Simulation summary

According to DFT (r2SCAN), a (101) slab of tetragonal ZnMgSrGe₂ (space group I4̄m2, tetragonal) (outermost layer Sr, subsurface Zn) has a work function of 2.36 eV.
According to r2SCAN+rVV10, the (210) surface of Ba2Ca2Bi2O (space group I4/mmm) (ending in Ba2Ca2Bi2O over Ba2Ca2Bi2O) has a work function of 3.02 eV.